DFT results

## I4/mmm VNi3(101) on Fm-3m MgO(100)
r²SCAN+rVV10 with HSE06 band edges results
remark: this method failed a lab check: a barrier's change between two metals on one substrate
electron barrier: 2.21 eV
hole barrier: 4.48 eV

## SiO₂(001) [P4₁2₁2]/α-GaGeTe(0001) junction
r²SCAN+rVV10 results
work of separation: 0.51 J/m²
shortest distance across: 2.48 Å
interface dipole: 2.83 eV

## Pd₅In₃/Si(111) contact
r2SCAN results
interface energy: 0.25 J/m²

## chalcopyrite MgGeAs₂(001) covered by tetragonal MgSiAs₂(001), lattice match 2
r²SCAN+rVV10 results
remark: not checked against measurements
valence offset (film less substrate): -0.18 eV
conduction offset (film less substrate): 0.04 eV

## I-42d SiO2(001) on I-42m Cu2WS4(001)
r²SCAN+rVV10 with HSE06 band edges results
valence offset (film less substrate): -3.26 eV
conduction offset (film less substrate): 2.27 eV

## Ir(111)/wurtzite-structured GaN(101̄0) stack
r²SCAN+rVV10 results
spacing: 2.19 Å

## amorphous SiO₂/predominantly crystalline HfO₂ with an oxide layer of 75% protactinium and 25% gallium
r²SCAN with HSE06's opening results
remark: a learned potential made the glass
calculated slab gap: 4.130 eV

## MoSr/a-Al₂O₃ gate stack
r2SCAN results
remark: a learned potential made the glass; this method failed a lab check: effective work function on HfO₂
effective work function: 3.305 eV